formula & case & functional & remark & result \\
\hline
amorphous SiO2 surface bearing 4.1 OH groups per nm² & reaction [C2H2O2]H* + RuO4 → [C2H2O2]ORuO2(OH)* at a full inhibitor layer of acetic acid (bound by AcOH + OH* → C2H3O2* + H2O; 3.4 per nm²), less one molecule per cell,, 1.45 nm² cell, gas at 10 Pa & transition-state theory on r²SCAN+rVV10 & not checked against measurements; one patch of a glass that a learned potential made; the slab has a lower form; with estimated vibrations & log10 of net reaction events per site per second at 150 °C, disregarding competing reactions -9.0; log10 of net reaction events per site per second at 250 °C, disregarding competing reactions -7.4; log10 of net reaction events per site per second at 350 °C, disregarding competing reactions -6.2 \\
W(110), with half a layer of O in threefold hollows (2×1) & reaction HfCp(NMe2)3 → C11H22HfN3* + H* (by C-H scission, on the surface's metal atoms; HfCp(NMe2)3 = (cyclopentadienyl)tris(dimethylamido)hafnium), 1.13 nm² cell, gas at 10 Pa & transition-state theory on rev-vdW-DF2//r²SCAN+rVV10 & this method missed its lab check on sticking probabilities; assumes that the H is carried off; crowded by its periodic images; with estimated vibrations & log10 of net reaction events per site per second at 150 °C, disregarding competing reactions -2.0; log10 of net reaction events per site per second at 250 °C, disregarding competing reactions -3.0; log10 of net reaction events per site per second at 350 °C, disregarding competing reactions -3.7; log10 of net reaction events per site per second at 450 °C, disregarding competing reactions -4.1 \\